Simulation summary

PBE0-D3(BJ)//ωB97X-D3(BJ) run on RhFCl + F⁺ + 2e⁻ channel in the electron ionization of gas-phase RhF2Cl (remark: not checked against measurements) finished: thermochemical threshold energy at 0 K = 20.30 eV